cubic boron nitride, pair made of Be incorporated on the B sublattice and C incorporated on the N sublattice, in its lowest form at each charge
functional: hybrid DFT (HSE06)
remark: not checked against measurements
relaxation volume in charge state -1 with the Fermi level at the valence band maximum: 4.8 Å3
charge-state -1 relaxation volume, Fermi level pinned to the conduction band edge: 4.2 Å3
biaxial strain coefficient of the formation energy ((001) plane, tensile strain positive) in charge state -1, Fermi energy at the valence-band maximum: -187 meV/%
dE_f/dε for uniaxial stress ∥ [110] (ε > 0 in tension, q = -1, EF = E_VBM, min. over orientations): -117 meV/%
formation energy change per unit tensile strain under [110] uniaxial stress, highest value over orientations, q = -1, EF at the valence band maximum: -73 meV/%

diamond-cubic germanium in Fd-3m, pair made of a single vacancy and the F interstitial, in its lowest form at each charge
functional: DFT (r2SCAN)
relaxation volume of the defect with charge 0: -3.1 Å3
(dE_f/dε_∥)_min over orientations, (001) biaxial strain, tension positive, q = 0: -16 meV/%
largest (most positive or least negative) strain derivative of the formation energy among defect orientations, (001) biaxial tension, q = 0: 87 meV/%
lowest slope of formation energy vs. tensile strain among defect orientations, uniaxial stress along [110], charge 0: -37 meV/%
strain derivative of the defect formation energy for uniaxial stress along [110] (tensile strain positive), charge state 0, maximum over defect orientations: 123 meV/%

wurtzite gallium nitride, pair made of B incorporated on the Ga sublattice and In incorporated on the Ga sublattice, in its lowest form at each charge
functional: DFT (r2SCAN)
remark: not checked against measurements
relaxation volume in charge state +1 with the Fermi level at the valence band maximum: 1.0 Å3
charge-state +1 relaxation volume, Fermi level pinned to the conduction band edge: 6.7 Å3
biaxial strain coefficient of the formation energy ((001) plane, tensile strain positive) in charge state +1, Fermi energy at the valence-band maximum: 55 meV/%
dE_f/dε for uniaxial stress ∥ [100] (ε > 0 in tension, q = +1, EF = E_VBM, min. over orientations): 3 meV/%
formation energy change per unit tensile strain under [100] uniaxial stress, highest value over orientations, q = +1, EF at the valence band maximum: 27 meV/%

bixbyite indium oxide, pair made of C incorporated on the O sublattice and W incorporated on the In sublattice, in its lowest form at each charge
functional: DFT (r2SCAN)
remark: not checked against measurements
relaxation volume in charge state +3 with the Fermi level at the valence band maximum: 4.6 Å3
charge-state +3 relaxation volume, Fermi level pinned to the conduction band edge: 20.8 Å3
min. slope of formation energy vs. (001) biaxial tensile strain across orientational variants of the defect, q = +3, EF = VBM: -99 meV/%
largest (most positive) strain derivative of the formation energy among defect orientations, (001) biaxial tension, charge state +3, Fermi level at the valence band maximum: -3 meV/%
dE_f/dε for uniaxial stress ∥ [110] (ε > 0 in tension, q = +3, EF = E_VBM, min. over orientations): -55 meV/%
formation energy change per unit tensile strain under [110] uniaxial stress, highest value over orientations, q = +3, EF at the valence band maximum: 22 meV/%

4H-silicon carbide, pair made of As incorporated on the Si sublattice and the N interstitial, in its lowest form at each charge
functional: hybrid DFT (HSE06)
remark: not checked against measurements
relaxation volume in charge state +1 with the Fermi level at the valence band maximum: 13.1 Å3
charge-state +1 relaxation volume, Fermi level pinned to the conduction band edge: 13.4 Å3
biaxial strain coefficient of the formation energy ((001) plane, tensile strain positive) in charge state +1, Fermi energy at the valence-band maximum: -409 meV/%
dE_f/dε for uniaxial stress ∥ [100] (ε > 0 in tension, q = +1, EF = E_VBM, min. over orientations): -219 meV/%
formation energy change per unit tensile strain under [100] uniaxial stress, highest value over orientations, q = +1, EF at the valence band maximum: -47 meV/%

cubic gallium phosphide, pair made of Mg incorporated on the Ga sublattice and a Ga vacancy defect, in its lowest form at each charge
functional: hybrid DFT (HSE06)
remark: not checked against measurements
relaxation volume in charge state -2 with the Fermi level at the valence band maximum: -14.0 Å3
charge-state -2 relaxation volume, Fermi level pinned to the conduction band edge: -7.6 Å3
min. slope of formation energy vs. (001) biaxial tensile strain across orientational variants of the defect, q = -2, EF = VBM: 22 meV/%
largest (most positive) strain derivative of the formation energy among defect orientations, (001) biaxial tension, charge state -2, Fermi level at the valence band maximum: 220 meV/%
dE_f/dε for uniaxial stress ∥ [110] (ε > 0 in tension, q = -2, EF = E_VBM, min. over orientations): -12 meV/%
formation energy change per unit tensile strain under [110] uniaxial stress, highest value over orientations, q = -2, EF at the valence band maximum: 227 meV/%

dinickel silicide (Ni2Si) in Pnma, diffusion of interstitial He, at the highest saddle for diffusion along [010], He next to 3 Ni and 1 Si
functional: DFT (r2SCAN)
remark: rough, from a coarse k-mesh
trace of the relaxation volume tensor: 9.7 Å3

sphalerite zinc selenide, pair made of Cl incorporated on the Se sublattice and a Zn vacancy defect, in its lowest form at each charge
functional: DD-r2SCAN
remark: not checked against measurements
relaxation volume in charge state -1 with the Fermi level at the valence band maximum: -11.0 Å3
charge-state -1 relaxation volume, Fermi level pinned to the conduction band edge: -22.2 Å3
biaxial strain coefficient of the formation energy ((001) plane, tensile strain positive) in charge state -1, Fermi energy at the valence-band maximum: 38 meV/%
dE_f/dε for uniaxial stress ∥ [110] (ε > 0 in tension, q = -1, EF = E_VBM, min. over orientations): 16 meV/%
formation energy change per unit tensile strain under [110] uniaxial stress, highest value over orientations, q = -1, EF at the valence band maximum: 22 meV/%